Calculated properties

Calculations on the InN2Sc(010) surface in C2/m, #12 (film 4.8 angstroms in thickness) with WC (remark: doubtful: it includes the strain energy of another functional's geometry) yield an E_surf of 2.5 J/m².
Calculations on ScTaPd2Sn2 in R3m with PBE yield a compression modulus of 119 GPa.
Calculations on the ISbTe2(001) surface in Pmma, #51 (film 17.0 angstroms in thickness) with r2SCAN (remark: doubtful: it includes the strain energy of another functional's geometry) yield an E_surf of 0.1 J/m².
With PBE, we obtain for a substitutional copper impurity at the zinc site (Cu_Zn) in MgSe2Zn in P6_3mc, #186 (12.5% Cu doping) (remark: doubtful: the moment doesn't fit the electron count, so bands are partly filled on this k-mesh) a total magnetic moment per cell of 0.560 μ_B and a largest atomic spin magnetic moment of 0.187 μ_B.
With PBE, we obtain for the B2 MgY(110) surface (film 13.4 angstroms in thickness) a calculated VBM–CBM gap of 0.0 eV.
With PBE, we obtain for Ir2O8RuTi in Pmmm, #47 a near-Fermi-level density of states (DOS, window half-width ≈ 0.4 eV) of 0.521 states/eV per atom.
With PBE+D3(BJ), we obtain for a neutral tin-on-sulfur antisite (Sn_S) in SSe3Sn2 in P3m1, #156 (24-atom cell, μi = μi(pure element)) a formation energy of 0.9 eV.
Calculations on Ge3N8Sn3 in P-6, #174 with PET-MAD-S 1.6 (machine-learned potential) yield a ΔHf of 0.1 eV atom⁻¹.
Calculations on a neutral nitrogen vacancy defect (v_N) (site 3 of 3) in N5Nb4Ta in P-6m2, #187 (40-atom cell, μi = μi(pure element)) with PBEsol yield a formation energy of 4.9 eV.
With TPSS, we obtain for the LuN(001) surface in Fm-3m, #225 (film 11.7 angstroms in thickness) (remark: doubtful: it includes the strain energy of another functional's geometry) an E_surf of 1.2 J/m².
Calculations on the TaW(010) surface in Cmmm, #65 (film 9.2 angstroms in thickness) with RPBE yield a calculated VBM–CBM gap of 0.0 eV.
With PBE, we obtain for a substitutional lutetium impurity at the hafnium site (Lu_Hf) in C3HfNbTa in P3m1, #156 (substituted fraction x = 1/4) a length of lattice vector a of 3.213 angstrom, a c of 7.887 angstrom, an average distance from the dopant site to its 6 nearest neighbors of 2.350 angstrom and a ΔV/V (per-atom volumes) of 0.960 %.
With PBEsol, we obtain for MoN2W in P6_3/mmc, #194 a length of lattice vector a of 2.832 angstrom and a c of 11.43 angstrom.
Calculations on the CSnTeZn(11-20) surface in R3m, #160 (film 7.6 angstroms in thickness) with PBEsol yield an ionization energy of 4.8 eV.
With HSE06@PBE, we obtain for GaIn3Se4 in P3m1, #156 a calculated largest spacing between adjacent energy levels near the Fermi level of 0.992 eV and a calculated energy separation between the highest filled and lowest empty states of 0.992 eV.
With rev-vdW-DF2, we obtain for a neutral niobium vacancy defect (v_Nb) in B1 CNb (supercell size: 32 atoms) a near-Fermi-level density of states (DOS, window half-width ≈ 0.4 eV) of 0.349 states/eV per atom.
In the lab, bulk O2Sn (rutile, P42/mnm) shows a band gap of 3.6 eV (direct, low temperature). With HSE06, we obtain for the O2Sn(0001) surface in P3_221, #154 (film 6.3 angstroms in thickness) a calculated smallest valence-to-conduction band gap at the same k-point of 2.973 eV.
With r2SCAN, we obtain for a substitutional iron impurity at the gallium site (Fe_Ga) (site 4 of 5) in As6Ga5In in Cm, #8 (20% Fe doping) (remark: doubtful: the moment doesn't fit the electron count, so bands are partly filled on this k-mesh) a total magnetic moment per cell of 4.018 μ_B and a largest atomic spin magnetic moment of 3.370 μ_B.
Calculations on Ge3Si in P-4m2, #115 with PBE yield a calculated energy separation between the highest filled and lowest empty states of 0.168 eV.
With PBE, we obtain for the (11-20) surface of TaInSe2 in P-6m2 (8.5 Å film) a near-Fermi-level density of states (DOS, window half-width ≈ 0.2 eV) of 0.533 states/eV per atom.
Calculations on the Pb3SeSnTe3(110) surface in P4/mmm, #123 (film 16.1 angstroms in thickness) with PBE yield an EA of 4.0 eV.
With LDA, we obtain for a neutral S vacancy (site 6 of 8) in NbWMo2S8 in P1 (24-atom cell) a near-Fermi-level density of states (DOS, window half-width ≈ 0.4 eV) of 0.244 states/eV per atom.
With PBE, we obtain for the (11-20) surface of CdS in P63/mmc (3.8 Å film) an E_surf of 0.1 J/m².
Calculations on a neutral gallium vacancy defect (v_Ga) (site 1 of 3) in Al3As4Ga3P2 in P3m1, #156 (36-atom cell, μi = μi(pure element)) with LDA (remark: doubtful: it includes the strain energy of another functional's geometry) yield a formation energy of 3.5 eV.
With r2SCAN, we obtain for the Ni3Sb2Sn2(001) surface in C2/m, #12 (film 5.1 angstroms in thickness) (remark: doubtful: it includes the strain energy of another functional's geometry) an E_surf of 0.7 J/m².
With PET-OMat-S (machine-learned potential), we obtain for ScIn3Al2N6 in Cm a V/N of 14 Å^3/atom.
Calculations on O6Sn2Ti in C222, #21 with HSE06 (remark: doubtful: it includes the strain energy of another functional's geometry) yield an energy relative to the composition-weighted average of TiO2 and SnO2 in their P6222 forms of -17.51 meV per atom.
With PBEsol, we obtain for a neutral hydrogen interstitial (H_i) in hexagonal diamond (C) (72-atom cell, μi = μi(pure element)) a formation energy of 5.2 eV.
With PBEsol, we obtain for a neutral Si vacancy in a sheet of Pb3SiC2 (24-atom cell) a distance between the outermost atomic planes of 8.891 angstrom, an average outward displacement of the defect's nearest neighbors of 0.115 angstrom and a largest displacement of a host atom of 2.053 angstrom.
Calculations on a substitutional gold impurity at the platinum site (Au_Pt) (next to 8 Co and 4 Mn) in Co3Mn3Pt2 in P4mm, #99 (12.5% Au doping) with PBE (remark: not the ground state) yield a near-Fermi-level density of states (DOS, window half-width ≈ 0.4 eV) of 1.057 states/eV per atom, a spin polarization near the Fermi level of -32.52 %, a total magnetic moment per cell of 66.25 μ_B and a largest atomic spin magnetic moment of 3.519 μ_B.
Experiment gives HfO2 (phase not stated) an electron affinity of 2.5 eV. With PBE, we obtain for the baddeleyite-type HfO2(010) surface (film 10.3 angstroms in thickness) an EA of 1.6 eV.
With PBE+D3(BJ), we obtain for a 2D form of S3SeSn2 in Pm, #6 (1-layer) (remark: doubtful) an ionization energy of 6.4 eV.